DFT results

Calculations on Sc on Hf's site next to Ta on Hf's site in HfO2 (Pca21) (charge +1, spin 1/2, about C1 symmetry, nucleus: Ta with 7 O at 1.89 to 2.21 Å, part of the defect, 3.48 Å from the atom with the most spin) with HSE06 (remark: the electron may be partly the host's own) yield a local spin population from Voronoi analysis of -0.001 electrons and a d-projected spin magnetization within the atom's PAW sphere of -0.001 electrons.